DFT results

Task: estimate the HISS result for a non-defective Si-O bond near the SiO<sub>2</sub>-on-Si<sub>0.5</sub>Ge<sub>0.5</sub>(001) interface (Si<sub>0.5</sub>Ge<sub>0.5</sub> strained to Si) (0.6 Å into the Si0.5Ge0.5 from interface 1, total charge 0, reaction: Si-O + NH3 → Si-NH2 + H-O) (remark: one path at one site in one model; the bonds that change differ from those named; not checked against measurements).
Answer: forward energy barrier 1.76 eV, energy of the transition state relative to the final state 0.32 eV and reaction energy ΔE<sub>r</sub> (E<sub>FS</sub> − E<sub>IS</sub>) 1.44 eV

Q: What does hybrid DFT (HSE06) give for a regular O atom near the interface of nitrided SiO2 on the polar faces of 4H-SiC (1.0 Å into the amorphous SiO2 from interface 1, the Si face, (0001), of 4H-SiC against nitrided SiO2, total charge +1, reaction: H in a bond of the channel → H on the interface's O) (remark: one path at one site in one model; not checked against measurements)?
A: The forward energy barrier is 0.68 eV, the energy of the transition state relative to the final state is 1.56 eV and the reaction energy ΔE<sub>r</sub> (E<sub>FS</sub> − E<sub>IS</sub>) is -0.88 eV.

Task: estimate the r2SCAN+rVV10 result for an As dangling bond (backed by two Ga) near the interface of Al2O3 on As-terminated GaAs(001) (0.7 Å into the GaAs from interface 1, the upper As-terminated (001) face of GaAs against Al2O3, total charge 0, reaction: among the atoms of As-H + H2O, a step that breaks As-H and O-H and forms As-As, Al-O and H-H) (remark: one path at one site in one model; a more direct path may be much lower; not checked against measurements).
Answer: forward energy barrier 0.33 eV and energy of the transition state relative to the final state 0.99 eV

Q: What does HISS give for V_O near the SiO<sub>2</sub>/GaN interface on the polar faces of GaN (6.1 Å into the amorphous SiO2 from interface 1, the Ga face, (0001), of GaN against SiO2, total charge 0, reaction: Si-Si + H2 → Si-H + H-Si) (remark: one path at one site in one model; may include a change elsewhere in the stack; not checked against measurements)?
A: The forward energy barrier is 2.03 eV, the energy of the transition state relative to the final state is 4.06 eV and the reaction energy ΔE<sub>r</sub> (E<sub>FS</sub> − E<sub>IS</sub>) is -2.03 eV.

Q: What does HISS give for a regular Hf-O bond near the interface of HfSiO<sub>4</sub> on Si(001) (1.4 Å into the amorphous HfSiO4 from interface 1, the upper (001) face of Si against HfSiO4, total charge 0, reaction: Hf-O + H2O → Hf-OH + H-O) (remark: one path at one site in one model; the bonds that change differ from those named; not checked against measurements)?
A: The forward energy barrier is 1.65 eV, the energy of the transition state relative to the final state is 0.39 eV and the reaction energy ΔE<sub>r</sub> (E<sub>FS</sub> − E<sub>IS</sub>) is 1.26 eV.

Task: estimate the hybrid DFT (HSE06) result for an O vacancy near the interface of orthorhombic HfO2(100) on amorphous SiO2 (5.0 Å into the amorphous SiO2 from interface 1, total charge +1, reaction: Si-H-Si → Si-Si + H on a nearby anion) (remark: one path at one site in one model; not checked against measurements).
Answer: forward energy barrier 1.47 eV

Task: estimate the hybrid DFT (HSE06) result for a Ga dangling bond (backed by three As) near the interface of Al2O3 on In0.5Ga0.5As(110) (1.2 Å into the In0.5Ga0.5As from interface 1, the upper (110) face of In0.5Ga0.5As against Al2O3, total charge -1, reaction: Ga-H + H in a bond of the channel → bare Ga + H2) (remark: one path at one site in one model; the bonds that change differ from those named; not checked against measurements).
Answer: forward energy barrier 0.91 eV

Task: estimate the HISS result for an O vacancy near the interface of SiO2 on Si0.75Ge0.25(001) strained to Si (5.7 Å into the amorphous SiO2 from interface 1, total charge 0, reaction: Si-Si + a free H atom → Si• + H-Si, or a bridge of H) (remark: one path at one site in one model; may include a change elsewhere in the stack; not checked against measurements).
Answer: forward energy barrier 0.05 eV, energy of the transition state relative to the final state 2.09 eV and reaction energy ΔE<sub>r</sub> (E<sub>FS</sub> − E<sub>IS</sub>) -2.04 eV

Task: estimate the RPBE result for an In dangling bond (back-bonded to two As and one O) near the Al<sub>2</sub>O<sub>3</sub>/In-terminated InAs(001) interface (0.7 Å into the InAs from interface 2, the lower cation-terminated (001) face of InAs against Al2O3, total charge 0, reaction: among the atoms of In• + HF, a step that breaks In-As and F-H and forms In-O, In-H and Al-F) (remark: one path at one site in one model; a more direct path may be much lower; not checked against measurements).
Answer: forward energy barrier 0.06 eV

Task: estimate the DFT (r2SCAN) result for an interfacial Si dangling bond with two Si and one Ge neighbours at HfO<sub>2</sub>/SiO<sub>2</sub> on Si<sub>0.75</sub>Ge<sub>0.25</sub>(001) coherently strained to Si (0.4 Å into the Si0.75Ge0.25 from interface 1, the upper (001) face of Si0.75Ge0.25 against SiO2, total charge 0, reaction: Si• + NH3 → Si-NH2 + H) (remark: one path at one site in one model; the bonds that change differ from those named; the released atom ends up bonded, not free; not checked against measurements).
Answer: forward energy barrier 1.42 eV

Task: estimate the DFT (r2SCAN) result for a Si DB backed by three O atoms near the Si(001)/SiO<sub>2</sub> interface (3.1 Å into the amorphous SiO2 from interface 1, total charge 0, reaction: Si• + HF → Si-F + H) (remark: one path at one site in one model; not checked against measurements).
Answer: forward energy barrier 0.85 eV

Task: estimate the DFT (r2SCAN) result for a V_O defect in the vicinity of the interface between Al<sub>2</sub>O<sub>3</sub> and the In-terminated (001) surface of InP (5.8 Å into the amorphous Al2O3 from interface 1, the upper cation-terminated (001) face of InP against Al2O3, total charge +1, reaction: H in the O vacancy → the vacancy + H on a nearby anion) (remark: one path at one site in one model; not checked against measurements).
Answer: forward energy barrier 2.37 eV

Q: What does DFT (r2SCAN) give for near-interface oxygen vacancy in a-La<sub>2</sub>O<sub>3</sub>/a-HfO<sub>2</sub> (0.5 Å into the amorphous La2O3 from interface 1, total charge +2, reaction: among the atoms of H in the O vacancy + H on a nearby anion, a step that breaks La-O, La-O, La-O, La-O, La-H, Hf-O, Hf-H and O-H and forms La-H, La-O, La-O, La-O, La-H, La-H, O-H, Hf-O and Hf-H) (remark: one path at one site in one model; a more direct path may be much lower; may include a change elsewhere in the stack; the reactants have a lower arrangement; not checked against measurements)?
A: The forward energy barrier is 0.87 eV.

Q: What does HISS give for an O vacancy near the interface of amorphous Al2O3 on SnO(001) (7.6 Å into the SnO from interface 1, total charge 0, reaction: the O vacancy + H2 → 2 H on its cations) (remark: one path at one site in one model; not checked against measurements)?
A: The forward energy barrier is 0.42 eV, the energy of the transition state relative to the final state is 1.13 eV and the reaction energy ΔE<sub>r</sub> (E<sub>FS</sub> − E<sub>IS</sub>) is -0.71 eV.

Q: What does hybrid DFT (HSE06) give for a Ge dangling bond (backed by three Ge) near the interface of Al2O3 on Ge(001) (0.6 Å into the Ge from interface 2, the lower (001) face of Ge against Al2O3, total charge +1, reaction: Ge-H → bare Ge + H in a nearby bond) (remark: one path at one site in one model; a carrier stays in the bands, so the reacting atoms have another charge; not checked against measurements)?
A: The forward energy barrier is 2.03 eV, the energy of the transition state relative to the final state is 0.73 eV and the reaction energy ΔE<sub>r</sub> (E<sub>FS</sub> − E<sub>IS</sub>) is 1.30 eV.

Q: What does LC-ωPBE give for a C dangling bond (backed by three C) near the interface of SiO2 on diamond(111) (0.7 Å into the diamond from interface 1, total charge 0, reaction: C• + H2O → C-OH + H) (remark: one path at one site in one model; not checked against measurements)?
A: The forward energy barrier is 3.48 eV, the energy of the transition state relative to the final state is 1.10 eV and the reaction energy ΔE<sub>r</sub> (E<sub>FS</sub> − E<sub>IS</sub>) is 2.39 eV.